Be₂SiGeAs₄ (I-4, No. 82), Sb at the Si position (SbSi), 1 in 5 by PBE+D3(BJ) (remark: doubtful) → net spin moment of the cell 0.276 μB, largest spin moment on one atom 0.018 μB
rutile NiF₂, Li at the Ni position (LiNi), 1 in 8 by BLYP (remark: not the ground state) → net spin moment of the cell 14.98 μB, largest spin moment on one atom 1.793 μB
AlAs (I-4m2, No. 119), Ge at the As position (GeAs), under -1% of biaxial strain in the (001) plane, 1 in 27 by DFT (PBEsol) (remark: doubtful) → net spin moment of the cell 0.497 μB, largest spin moment on one atom 0.042 μB
Y₂O₃ (R-3c, No. 167), Hg at the Y position (HgY), 1 in 12 by DFT-LDA → net spin moment of the cell 1 μB, largest spin moment on one atom 0.147 μB
Mo₄S₂Se₃Te₃ (P3m1, No. 156), neutral S-site vacancy (VS) (site 2 of 2), 36-atom cell by rev-vdW-DF2 (remark: doubtful) → net spin moment of the cell 0.144 μB, largest spin moment on one atom 0.036 μB
AlN, neutral N-site vacancy (VN) in a sheet, 32-atom cell by DFT (r2SCAN) → net spin moment of the cell 1 μB, largest spin moment on one atom 0.028 μB
Si2GeSn (P-4m2), Mg substituting for Sn, under +2% of biaxial strain in the (001) plane, 12.5% Mg by revPBE (remark: doubtful: a missing or small moment may come from starting with too little spin, or none) → net spin moment of the cell 0.000 μB, largest spin moment on one atom 0.000 μB
Ag (Fm-3m, No. 225), substitutional Mn dopant (MnAg), 1 in 27 by DFT (r2SCAN) → net spin moment of the cell 4.925 μB, largest spin moment on one atom 4.329 μB
Sb₂Te₃, As at the Te position (AsTe) (6-fold site) in a sheet, under -2% of biaxial strain in its plane, 8.33% As by DFT (PBE) (remark: doubtful) → net spin moment of the cell 0.284 μB, largest spin moment on one atom 0.043 μB
chalcopyrite CuInSe2 (I-42d), Ti substituting for In, 10% Ti by DFT (PBEsol) (remark: doubtful: the moment doesn't fit the electron count, so bands are partly filled on this k-mesh) → net spin moment of the cell 0.750 μB, largest spin moment on one atom 0.533 μB
Cs₂MnF₆ (Fm-3m, No. 225), neutral Mn-site vacancy (VMn), 36-atom cell by DFT (PBEsol) → net spin moment of the cell 13 μB, largest spin moment on one atom 2.691 μB
Ge₅Si (P6₃mc, No. 186), neutral Ge-site vacancy (VGe) (site 1 of 5), 36-atom cell by DFT (PBE) (remark: doubtful) → net spin moment of the cell 0.500 μB, largest spin moment on one atom 0.058 μB
InGa₃P₂As₂ (Pmm2, No. 25), neutral P-site vacancy (VP) (next to 2 Ga and 2 In), under +1% of biaxial strain in the (001) plane ({001} on the underlying tetragonal axes), 32-atom cell by DFT (PBE) (remark: doubtful) → net spin moment of the cell 0.444 μB, largest spin moment on one atom 0.038 μB
monoclinic LaTaO4 (P21/c), neutral Ta vacancy, 24-atom cell by WC → net spin moment of the cell 1 μB, largest spin moment on one atom 0.368 μB
W₂Mo₂S₅Se₃ (P3m1, No. 156), neutral Mo-site vacancy (VMo) (site 2 of 2), 36-atom cell by r²SCAN+rVV10 (remark: doubtful) → net spin moment of the cell 0.141 μB, largest spin moment on one atom 0.052 μB
Rb2BrI (P4/mmm), S substituting for I, 1 in 8 by DFT (PBEsol) → net spin moment of the cell 1 μB, largest spin moment on one atom 0.421 μB